## methylated amorphous SiO2 (a model of SiOCH), with 2.8 Si-CH3 and 1.4 OH per nm², reaction O-H* + SiMe3Cl → O-SiMe3* + HCl (SiMe3Cl = chlorotrimethylsilane), 1.45 nm² cell, gas at 10 Pa
transition-state theory on HSE06-D3(BJ)//r2SCAN+rVV10 results
remark: not checked against measurements; one patch of a glass that a learned potential made; the slab may have a lower form
Arrhenius activation energy of desorption of the gaseous product (250 °C): 0.28 eV
log10 of the rate constant of desorption of the gaseous product in s⁻¹ (250 °C): 12.2